Simulation summary

With PBEsol+SOC, we obtain for monoclinic MgVI4 (P2/m) a magnetization M of 0.50 μB per atom. With r2SCAN meta-GGA, we obtain for tetragonal CuAgMnSiTe4 (I-4) a magnetization M of 0.62 μB per atom. Calculations on tetragonal MnFeGa2 (P4/mmm) with DFT (PBEsol) yield a magnetization M of 1.04 μB per atom. Calculations on hexagonal dicobalt silicide (P-62m) with r2SCAN+SOC yield a magnetization M of 0.68 μB per atom. Calculations on tetragonal NiPt2Rh (P4/mmm) with optPBE-vdW yield a magnetization M of 0.34 μB per atom. Calculations on tetragonal Na2MoOF5 (I4mm) with WC yield a magnetization M of 0.11 μB per atom. Calculations on cubic Mn3CdN (Pm-3m) (on the lattice of Mn3ZnN) with LDA (VWN) yield a magnetization M of 1.35 μB per atom. With DFT (PBEsol), we obtain for tetragonal ZrTiCl4F2 (I4/mmm) a magnetization M of 0.22 μB per atom. With PBEsol+SOC, we obtain for orthorhombic VNiIrPt (Pmmm) a magnetization M of 0.07 μB per atom. With HISS, we obtain for trigonal Mn2FeC6As6 (P-31m) a magnetization M of 0.67 μB per atom. Calculations on tetragonal NbFePt2 (P4/mmm) (on the lattice of NbZnPt2) with MS-B86bl yield a magnetization M of 0.32 μB per atom. Calculations on cubic NiCo3 (Pm-3m) with r2SCAN+SOC yield a magnetization M of 1.54 μB per atom.